Compound & Case & Functional & Remark & Result \\
\hline
amorphous HfO$_{2}$ with 6.7 OH/nm² & reaction OH* + BuSH → SBu* + H2O (BuSH = butanethiol), 1.19 nm² supercell & rev-vdW-DF2//r2SCAN+rVV10 & not checked against measurements; one patch of a glass that a learned potential made & reaction energy (from the separated reactants to the adsorbed products) -0.83 eV; reaction energy (from the separated reactants to the separated products) -0.01 eV; desorption energy of the gaseous product 0.82 eV \\
α-cristobalite SiO$_{2}$(101) slab with 4.9 Si-H terminations per nm² of surface & RuO4 adsorbed, 1.63 nm² supercell & r2SCAN+rVV10 & a lower, reacted state exists & change in the cell's dipole moment on adsorption (positive if its positive end points outward) -0.03 e Å; zero-point correction to the adsorption energy 0.01 eV; harmonic entropy of adsorption (250 °C, 1 bar) -133 J/(mol K) \\
bare W(110) & reaction C4H4N* + H2 → pyrrole + H* at a full inhibitor layer of pyrrole (bound by pyrrole → C4H4N* + ½ H2; 4.7 per nm²), 1.48 nm² cell, gas at 10 Pa & transition-state theory on optB88-vdW//r2SCAN+rVV10 & r2SCAN+rVV10 missed its lab check on layers' densities and losses; a barrierless path may exist; a lower path may exist; the loss may only thin the layer; the saddle may be that of another motion & log10 of the net rate per site in s⁻¹, ignoring competing reactions (150 °C) -9.4; log10 of the net rate per site in s⁻¹, ignoring competing reactions (250 °C) -7.0; log10 of the net rate per site in s⁻¹, ignoring competing reactions (350 °C) -5.3; log10 of the net rate per site in s⁻¹, ignoring competing reactions (450 °C) -4.1 \\
bare TiN(100) & reaction [C5H9O2]* + Mo(CO)6 → [C5H9O2]Mo(CO)5* + CO at a full inhibitor layer of pivalic acid (bound by tBuCOOH → C5H9O2* + ½ H2; 3.9 per nm²), less one molecule per cell,, 1.78 nm² cell, gas at 10 Pa & transition-state theory on r2SCAN+rVV10 & not checked against measurements; from a constrained structure, not a true saddle; its electronic state is in doubt; the final products' energy is unknown; with estimated vibrations & log10 of the net rate per site in s⁻¹, ignoring competing reactions (150 °C) -50.6; log10 of the net rate per site in s⁻¹, ignoring competing reactions (250 °C) -41.3; log10 of the net rate per site in s⁻¹, ignoring competing reactions (350 °C) -35.0 \\
bare Cu(111) surface & reaction Mo(NtBu)2(NMe2)2 → C12H29MoN4* + H* (by C-H scission; Mo(NtBu)2(NMe2)2 = bis(tert-butylimido)bis(dimethylamido)molybdenum), cell footprint 1.48 nm², gas pressure set to 10 Pa & transition-state theory on rev-vdW-DF2//r2SCAN+rVV10 & this method missed its lab check on sticking probabilities & log10 of the rate constant of the reaction from the adsorbed state in s⁻¹ (250 °C) 5.1; log10 of the reverse rate constant in s⁻¹ (250 °C) 9.2; log10 of the reaction probability per collision (250 °C) -6.2 \\
bare Ru(0001) surface & reaction [C3H3N2]* + HfCl4 → Cl* + [C3H3N2]HfCl3* at a full inhibitor layer of imidazole (bound by imidazole → C3H3N2* + ½ H2; 4.4 per nm²), 1.57 nm² supercell & r2SCAN+rVV10 & not checked against measurements & reaction energy (from the separated reactants to the adsorbed products) -1.48 eV \\